First-principles data

Sc8As4SbPSe2 [C2/m]
functional: r2SCAN
mean distance from P to its 6 nearest neighbours: 2.725 Å
mean distance from Sb to its 6 nearest neighbours: 2.831 Å

Al4Ga2PN5 [C2]
functional: r2SCAN
mean distance from P to its 6 nearest neighbours: 2.341 Å
mean distance from N to its 6 nearest neighbours: 2.131 Å

LaY5AsP5 [P1]
functional: r2SCAN
mean distance from P to its 6 nearest neighbours: 2.881 Å

Sn6AsP2Se6 [C2/m]
functional: rev-vdW-DF2
mean distance from P to its 6 nearest neighbours: 2.793 Å
mean distance from As to its 6 nearest neighbours: 2.844 Å